formula, case, method, remark, base-10 logarithm of the limiting high-pressure rate constant k∞ in cm³ molecule⁻¹ s⁻¹ at 100 °C, base-10 logarithm of the limiting high-pressure rate constant k∞ in cm³ molecule⁻¹ s⁻¹ at 200 °C, base-10 logarithm of the limiting high-pressure rate constant k∞ in cm³ molecule⁻¹ s⁻¹ at 300 °C, base-10 logarithm of the limiting high-pressure rate constant k∞ in cm³ molecule⁻¹ s⁻¹ at 400 °C
gas-phase ligand exchange Cu(P(CH3)3)Cp + Al(CH3)3 → Cu(P(CH3)3)(CH3) + Al(CH3)2Cp, -, transition-state theory with Eckart tunneling on PW6B95-D3(BJ)//ωB97X-D3(BJ), "not checked against measurements; in ωB97M-V at 300 °C it's limited by the products' separation, so only an upper bound; overstated, as the saddle lies below the reactants", -17.6, -15.8, -14.7, -13.9
homogeneous gas reaction OsO4 + CH3OH → OsO3(CH3O)(OH) (addition route), -, transition-state theory with Eckart tunneling on PBE0-D3(BJ)//ωB97X-D3(BJ), not checked against measurements; may be far slower at low pressure, -26.6, -23.9, -22.1, -20.8
gas-phase protolysis Mo(CH2CHCH2)Cp(CO)2 + H2O2 → Mo(OOH)Cp(CO)2 + CH3CHCH2, -, transition-state theory with Eckart tunneling on PBE0-D3(BJ)//ωB97X-D3(BJ), "the same calculation in ωB97M-V missed its lab check on rates; part of the path wasn't followed, so the barrier may be higher", -26.4, -23.9, -22.2, -20.9
gas-phase ligand-exchange reaction HfH2F2 + SiH4 → HfH3F + SiH3F, -, transition-state theory with Eckart tunneling on r²SCAN-D4//ωB97X-D3(BJ), not checked against measurements, -27.3, -24.3, -22.3, -21.0
GeCl + SiCl4 abstraction channel of the gas-phase GeCl2 + SiCl3 reaction, -, transition-state theory with Eckart tunneling on PW6B95-D3(BJ)//ωB97X-D3(BJ), "overstated, as the saddle lies below the reactants", -10.8, -11.7, -12.3, -12.6
gas-phase oxidative-addition pathway from CoH(PF3)3 + CH4 to CoH2(CH3)(PF3)3, -, transition-state theory with Eckart tunneling on ωB97M-V//ωB97X-D3(BJ), this method missed its lab check on rates; may be far slower at low pressure, -19.1, -17.9, -17.1, -16.4
protonolysis reaction Al(CH3)2Cl(g) + CH3CH2OH(g) → Al(CH3CH2O)(CH3)Cl(g) + CH4(g), -, transition-state theory with Eckart tunneling on PBE0-D3(BJ)//ωB97X-D3(BJ), "the same calculation in ωB97M-V missed its lab check on rates; overstated, as the saddle lies below the reactants", -11.0, -11.9, -12.4, -12.7
SnCl3 + GeH3Cl abstraction channel of the gas-phase SnCl4 + GeH3 reaction, -, transition-state theory with Eckart tunneling on ωB97M-V//ωB97X-D3(BJ), -, -14.7, -14.1, -13.8, -13.5
gas-phase ligand-exchange reaction HfH(CH3O)3 + SiH4 → HfH2(CH3O)2 + SiH3OCH3, -, transition-state theory with Eckart tunneling on ωB97M-V//ωB97X-D3(BJ), not checked against measurements, -21.3, -19.1, -18.0, -17.3
gas-phase ligand-exchange reaction TaH2Br3 + AlH3 → TaH3Br2 + AlH2Br, -, transition-state theory with Eckart tunneling on ωB97M-V//ωB97X-D3(BJ), "not checked against measurements; in ωB97M-V at 300 °C it's limited by collisions, so only an upper bound; overstated, as the saddle lies below the reactants; the pair may be trapped as a complex", -9.4, -9.3, -9.3, -9.3
the gas-phase ligand exchange WH2Cp2 + TiCl4 → WHCp2Cl + TiHCl3, -, transition-state theory with Eckart tunneling on PW6B95-D3(BJ)//ωB97X-D3(BJ), not checked against measurements, -26.0, -23.8, -22.3, -21.3
"ScCl3 + CH3C(O)OH → Sc(CH3C(O)O)Cl2 + HCl (protonolysis, gas phase)", -, transition-state theory with Eckart tunneling on CCSD(T)//ωB97X-D3(BJ), "the same calculation in ωB97M-V missed its lab check on rates; in ωB97M-V at 300 °C it's limited by collisions, so only an upper bound; overstated, as the saddle lies below the reactants; its basis overbinds saddles with such heavy atoms, so the barrier is probably too low", -9.5, -9.4, -9.4, -9.4
silyl-transfer reaction RuCl4 + SiHCl3 → Ru(SiCl3)Cl3 + HCl in the gas phase, -, transition-state theory with Eckart tunneling on CCSD(T)//ωB97X-D3(BJ), "not checked against measurements; a ground state's spin is unsure; its basis overbinds saddles with such heavy atoms, so the barrier is probably too low", -26.5, -23.9, -22.3, -21.0
homogeneous gas reaction WO2Cl2 + HBr → WO(OH)BrCl2 (addition route), -, transition-state theory with Eckart tunneling on ωB97M-V//ωB97X-D3(BJ), "not checked against measurements; part of the path wasn't followed, so the barrier may be higher; may be far slower at low pressure", -18.8, -17.7, -17.0, -16.4
gas-phase reaction WF6 + Si(OH)(OSiH3)3 → W(OH)F5 + SiF(OSiH3)3, second reactant: a molecular model of a lone silanol; surface modeled: silica, transition-state theory with Eckart tunneling on r²SCAN-D4//ωB97X-D3(BJ), not checked against measurements; a lower saddle may exist, -25.1, -23.4, -22.2, -21.4
oxidative addition of Si2H6 at the Ir centre of Ir(Me-amd)(CO)2 in the gas phase to yield Ir(Me-amd)(SiH3)2(CO)2, "Me-amd: N,N'-dimethylacetamidinate", transition-state theory with Eckart tunneling on PW6B95-D3(BJ)//ωB97X-D3(BJ), the same calculation in ωB97M-V missed its lab check on rates; may be far slower at low pressure, -20.9, -19.7, -18.9, -18.3
gas-phase ligand-exchange reaction ReF6 + AlH3 → ReHF5 + AlH2F, -, transition-state theory with Eckart tunneling on PW6B95-D3(BJ)//ωB97X-D3(BJ), "not checked against measurements; overstated, as the saddle lies below the reactants; strong spin-orbit coupling is left out", -12.4, -12.6, -12.7, -12.7
the gas-phase ligand exchange HfH2(CH3O)2 + SiH4 → HfH3(CH3O) + SiH3OCH3, -, transition-state theory with Eckart tunneling on r²SCAN-D4//ωB97X-D3(BJ), not checked against measurements, -26.9, -23.0, -20.5, -19.0
the gas-phase ligand exchange VOCl3 + SiH2Cl2 → VH(O)Cl2 + SiHCl3, -, transition-state theory with Eckart tunneling on r²SCAN-D4//ωB97X-D3(BJ), not checked against measurements, -28.6, -25.8, -23.9, -22.6
the gas-phase addition Mo((CH3)3CN)2Cl2 + BCl3 → Mo(BCl2NC(CH3)3)((CH3)3CN)Cl3, -, transition-state theory with Eckart tunneling on PBE0-D3(BJ)//ωB97X-D3(BJ), not checked against measurements; may be far slower at low pressure, -18.5, -18.0, -17.7, -17.4
the gas-phase protolysis WF6 + HBr → WBrF5 + HF, -, transition-state theory with Eckart tunneling on r²SCAN-D4//ωB97X-D3(BJ), "the same calculation in ωB97M-V missed its lab check on rates; part of the path wasn't followed, so the barrier may be higher", -26.3, -23.4, -21.5, -20.1
"PtF6 + CH3C(O)OH → Pt(CH3C(O)O)F5 + HF (protonolysis, gas phase)", -, transition-state theory with Eckart tunneling on PBE0-D3(BJ)//ωB97X-D3(BJ), "the same calculation in ωB97M-V missed its lab check on rates; overstated, as the saddle lies below the reactants; strong spin-orbit coupling is left out", -14.7, -14.2, -13.9, -13.6
gas-phase ligand-exchange reaction Ta(C2H5)(CH3)3Cl + Zn(C2H5)2 → Ta(C2H5)2(CH3)3 + Zn(C2H5)Cl, -, transition-state theory with Eckart tunneling on r²SCAN-D4//ωB97X-D3(BJ), not checked against measurements, -23.3, -22.3, -21.6, -21.0
gas-phase abstraction Rh(EtCp)(chd) + OH → Rh(cyclo[C(CHCH3)CHCHCHCH])(chd) + H2O, "chd: 1,3-cyclohexadiene", transition-state theory with Eckart tunneling on ωB97M-V//ωB97X-D3(BJ), "not checked against measurements; a lower saddle may exist; overstated, as the saddle lies below the reactants", -12.5, -12.5, -12.6, -12.6